At the r2SCAN level, the In-Sn compound In3Sn2 (#166) shows a (ρλ)_max (worst transport axis) of 8.96 ×10⁻¹⁶ Ω m². According to r2SCAN, Mg3MoPt12 (P4/mmm) has a mean net atomic charge of Mg from Bader analysis of 1.66 e, a mean net atomic charge of Mo from Bader analysis of 1.30 e and a mean net atomic charge of Pt from Bader analysis of -0.52 e. According to r2SCAN+U, Ca2NiTa2O8 (C2/c) has a magnitude of m_s(Ni) with SOC of 1.73 μB and a net μ_spin (SOC) of 2.00 μB per formula unit. At the r2SCAN level, the Cr-Ru compound CrRu (#65) shows a size of the Ru NMR quadrupolar coupling C_Q of 23.9 MHz and a highest ν_NQR(Ru) of 7.10 MHz. According to r2SCAN, CuReO4 (copper(I) perrhenate) (#110) has a m*_DOS (electrons) of 6.9 m₀, an effective density of states in the conduction band at 300 K of 4.5e+20 cm⁻³, an energy of the next conduction band above the lowest one of 0.00 eV, a hole eff. mass of 14 m₀, a hole DOS effective mass of 14 m₀ and an effective density of states in the valence band at 300 K of 1.4e+21 cm⁻³. At the r2SCAN+rVV10 level, ZrSnTe3 (zirconium tin telluride) (#62) shows an enthalpy of formation of -0.72 eV/atom. According to r2SCAN, the Pt-Ag-Zn compound PtAg2Zn (#123) has a DOS(E_F) (with SOC) of 0.24 per eV per atom. At the r2SCAN level, LaTaO4 (lanthanum tantalate) (#13) shows an average atomic basin volume of lanthanum from Bader analysis of 17.6 Å³, an average atomic basin volume of tantalum from Bader analysis of 9.7 Å³ and an average atomic basin volume of oxygen from Bader analysis of 13.9 Å³. At the r2SCAN+rVV10 level, Th3PaSe4 (thorium protactinium selenide) (#139) shows a reflectance dip wavelength of 450 nm and a reflectivity at the dip wavelength of 25 %. At the r2SCAN+U level, KNa2CeI6 (R3) shows an enthalpy of formation of -1.61 eV/atom. At the r2SCAN level, shandite-type Rh3Pb2Se2 shows an interband imaginary permittivity ε″ at 3 eV of 17 and an interband imaginary permittivity ε″ at 5 eV of 8.0. At the r2SCAN+U level, Cs5LiFe2F12 (R-3m) shows a minimum Fe–F interatomic distance of 1.92 Å, a minimum Li–F interatomic distance of 2.03 Å and a minimum Cs–F interatomic distance of 2.90 Å.